compound; symmetry; system; theory; result; measured
Ga₇Ni₃; Im3̄m; -; r2SCAN; "density 7.54 g/cm³; energy above competing phases 30 meV/atom; cohesive energy 3.69 eV/atom; states at Fermi level 0.21 per eV per atom"; -
sodium molybdate(010) slab; Fddd; -; r2SCAN; ionization energy 7.3 eV; -
lanthanum stannate; Fd3̄m; -; evGW0 from r²SCAN; least direct gap by evGW0 5.16 eV; band gap = 4.3 eV (pyrochlore)
UNa₂GeO₆; P4₂/m; -; HSE06; formation energy -2.5 eV/atom; -
Pt₂Hf₂Mg; P4/mbm; -; r2SCAN; volume 19 Å³/atom; -
AlTi₂C MAX phase; P6₃/mmc; species: O2; r2SCAN; "energy given off on taking up O2 10.47 eV per molecule; mass that the first step takes up as O2 25.7 %"; -
BaScCl5; C2/c; -; r2SCAN; net magnetic moment 0.0 μB/atom; -
Hf₃O₃N₂; Cmcm; neutral N monovacancy (V_N), under nitrogen-rich conditions; r2SCAN; formation energy 5.1 eV; -
maricite-type sodium cobalt phosphate(210) slab; -; -; HSE06, as a correction to r²SCAN+rVV10; "ionisation energy by HSE06 6.44 eV; electron affinity by HSE06 1.51 eV"; -
Ni₂Zr₄N(211) slab; Fd3̄m; spin polarisation off; PBEsol; surface energy 2.2 J/m2; -
Ti₂Ge₃Si; C222₁; dilute-limit Sb incorporation; r2SCAN; "heat of solution of Sb 0.39 eV; heat of solution of Sb at saturation 0.39 eV; change of volume by one atom of Sb 10.4 Å³"; -
UFeSr₂O₆; P2₁/c; -; r²SCAN+U; "shear modulus 46 GPa; Young's modulus 123 GPa"; -
pyrite-type rhodium ditelluride(210) slab; -; -; PBEsol; surface energy 0.8 J/m2; -
SnInCo₂; Fm3̄m; -; r2SCAN; net magnetic moment 0.4 μB/atom; -
beta-sodium aluminate; -; -; r²SCAN+rVV10; net magnetic moment 0.0 μB/atom; -
SrMg7Al8O8N8; P1; no spin; HSE06; computed band gap 4.1 eV; -